Computed values

1. NiAu5In4 (#12): r²SCAN heat of formation -0.20 eV per atom
2. CaNiOS (#36): r²SCAN density 3.885 g/cm³, mean distance to the closest neighbouring atom 2.055 Å, a 3.715 Å, b-axis length 6.451 Å, unit-cell parameter c 10.47 Å, mean distance between the Ni site and its first-shell neighbors 1.884 Å
3. LuPo (R-3m): GGA-PBEsol density 10.94 g/cm³, mean distance to the closest neighbouring atom 3.101 Å, a 4.092 Å, unit-cell parameter c 12.06 Å, avg. NN distance at the Lu site (6 neighbors) 3.101 Å
4. Mn6CO2 (#162), at p = 10 GPa: rev-vdW-DF2+SOC density of states within about 0.2 eV of the Fermi energy 1.033 states/eV per atom, largest local magnetic moment (spin contribution) 2.031 μ_B, largest orbital moment magnitude on any atom 0.002 μ_B
5. FeCoAl2 (#123), P4/mmm configuration, 33% heteroatomic pairs: LDA total magnetic moment per atom 0.12 μB per atom
6. B4P2AsSb (#156): HLE17 median optical transition energy E_med 5.925 eV
7. neon (#194), at p = 1.5 GPa: PET-OMat-S+D3(BJ) (machine-learned potential) (remark: doubtful: it relaxed to a cell whose proportions differ from the given one's by over 8%) bulk modulus 27 GPa [experiment: Ne (solid, Fm-3m) at ambient pressure: bulk modulus 1 GPa]
8. Au2ZnO4 (#88): rev-vdW-DF2 (remark: doubtful: it includes the strain energy of another functional's geometry) heat of formation -0.60 eV per atom
9. diiron silicide (#164), (0001) biaxial strain, ε = -0.5%: LDA mean atomic volume 10.0 Å³/atom
10. In3N2Sb (#157): PET-OMAD-S (machine-learned potential) heat of formation 0.23 eV per atom
11. Sn3SeTe2 (#164): AM05 (remark: without LO-TO splitting) highest-frequency Γ mode without LO–TO splitting 145 cm-1
12. PbGe3 (P3m1): PET-OMAD-S (machine-learned potential) mean atomic volume 26.2 Å³/atom
13. SrW2O6 (#12): r²SCAN median optical transition energy E_med 6.393 eV
14. body-centered cubic trisilver phosphate, -0.8% strain applied along the [001] axis: sX-LDA calculated bandgap energy 1.85 eV
15. Sc2VAsO8 (I-4): r²SCAN (remark: doubtful) hole effective mass (harmonic mean over directions) 2.531 m0
16. Pd2AuAgSn4 (#164), +1.5% strain applied along the [0001] axis: HSE12 calculated bandgap energy 0.00 eV